formula	system	method	remark	result
pristine Mo(110)	inhibitor layer of acetone (bound by acetone → C3H5O* + ½ H2), 1.54 nm² cell, 0.7 molecules per nm²	r2SCAN+rVV10	-	work function 4.39 eV
an adlayer of CH3CH(CH3)O on Si-terminated C49-TiSi2(021) (axes a < c < b)	1.36 nm² cell	rev-vdW-DF2	a forced packing, past saturation; may be far too high, as forms that rebuild the surface were set aside	surface work function at 7.4 adsorbates/nm² 3.26 eV; layer-averaged Bader charge of the adsorbates at a surface density of 7.4 nm⁻² -0.84 e